According to PBEsol+D3(BJ), ZnHgSnGeP4 [I-4] has an electron effective mass m* of 0.06 mₑ.
According to PBEsol+SOC, trigonal GaNaSe2 [P-3m1] has an electron effective mass m* of 0.37 mₑ.
According to TASK, monoclinic Sr6SeTe5 [C2/m] (remark: doubtful) has an electron effective mass m* of 0.36 mₑ.
According to r2SCAN+D4, orthorhombic AuS2Br [C2221] has an electron effective mass m* of 0.39 mₑ.
According to TASK, cubic IrCdNaH6 [F-43m] has an electron effective mass m* of 0.59 mₑ.
At the DFT (PBEsol) level, tetragonal BSi2P [I-42d] (remark: doubtful: the gap is so narrow that the bands may be inverted) shows an electron effective mass m* of 0.29 mₑ.
According to GLLB-SC, tetragonal Ga4SiGeTe2 [I-4] (remark: doubtful) has an electron effective mass m* of 0.15 mₑ.
At the TASK level, tetragonal GaIn2SbAs2 [I-4m2] shows an electron effective mass m* of 0.03 mₑ.
According to DFT (PBEsol), monoclinic ZnC4H4Se2S2 [C2] (remark: doubtful) has an electron effective mass m* of 1.61 mₑ.
At the MGGAC level, rhombohedral Zn2Hg2MgS5 [R3m] shows an electron effective mass m* of 0.20 mₑ.
According to v2-sregTM, tetragonal GaCuBe2Se4 [I-42m] has an electron effective mass m* of 0.44 mₑ.
According to DFT (r2SCAN), tetragonal ZnBeGeTe4 [I-4] has an electron effective mass m* of 0.29 mₑ.
At the DFT (PBEsol) level, tetragonal ordered Mg0.2Zn0.8Te [I-4] shows an electron effective mass m* of 0.10 mₑ.
At the DFT (r2SCAN) level, Ca2La2Ag2SeS5 [Cm] shows an electron effective mass m* of 0.48 mₑ.
At the TPSS level, monoclinic ordered SnS0.4Te0.6 [Cm] (remark: doubtful: the gap is so narrow that the bands may be inverted) shows an electron effective mass m* of 0.16 mₑ.
According to DFT (r2SCAN), ZnNi5V4O16 [C2/m] (remark: doubtful) has an electron effective mass m* of 3.39 mₑ.
According to DFT (r2SCAN), monoclinic Au2B2STe2Se [C2] has an electron effective mass m* of 0.24 mₑ.
At the DFT (r2SCAN) level, rhombohedral Mn2Sr3O8 [R-3m] shows an electron effective mass m* of 1.71 mₑ.
At the DFT (PBEsol) level, monoclinic BiTl2YSeS3 [Pm] shows an electron effective mass m* of 0.25 mₑ.
At the r2SCAN+D3(BJ)-ATM level, rhombohedral AlScZn3S6 [R3m] shows an electron effective mass m* of 0.71 mₑ.
According to rVV10, trigonal Sn4SiS4Se6 [P3m1] (remark: doubtful: the gap is so narrow that the bands may be inverted) has an electron effective mass m* of 0.50 mₑ.
According to DFT (PBEsol), monoclinic CdMnSr2O2Se2 [Cm] has an electron effective mass m* of 0.24 mₑ.
According to optPBE-vdW, CaCsSCl [R3m] has an electron effective mass m* of 0.41 mₑ.
At the hybrid DFT (HSE06) level, monoclinic Au3AgLi4Se4 [C2/m] (remark: doubtful: it relaxed to a cell whose proportions differ from the given one's by over 8%) shows an electron effective mass m* of 0.32 mₑ.
According to vdW-DF2, In2CdF4 [I4/mmm] has an electron effective mass m* of 0.39 mₑ.
According to DFT (PBEsol), Ca4Zr3O10 [I4/mmm] has an electron effective mass m* of 0.53 mₑ.
At the HSE06+D3(BJ) level, monoclinic Ga2Te4S [C2/m] shows an electron effective mass m* of 0.29 mₑ.
At the OFR2 level, Na2La2SSe3 [P3m1] shows an electron effective mass m* of 0.65 mₑ.
At the v2-sregTM level, hexagonal CaSrNBr [P63mc] shows an electron effective mass m* of 0.74 mₑ.
According to WC, monoclinic Al5GaP5As [Cm] (remark: doubtful) has an electron effective mass m* of 0.32 mₑ.
At the DFT (PBEsol) level, tetragonal MgSeO4 [I-4] shows an electron effective mass m* of 0.69 mₑ.
According to r2SCAN+D3(BJ), monoclinic Pt3ZrS3Se5 [Pm] has an electron effective mass m* of 0.44 mₑ.